unfunctionalized (10-10) face of ZnO in the wurtzite structure, surface Zn atom (bonded to 3 O, and to Cl of the adsorbate; 0.1 Å below the adsorbate-free surface's top heavy atom) beside the adsorbed product of the step TiCl3* → TiCl2* + Cl* (earlier: TiCl4 dissociates at its bond to Cl), θ = 0.75 nm⁻² by HSE06 ΔSCF on r²SCAN+rVV10 geometries (remark: its lab check passed, but had no case like this; the product may have lower forms) => Zn 2p3/2 CLS relative to the substrate component 1.02 eV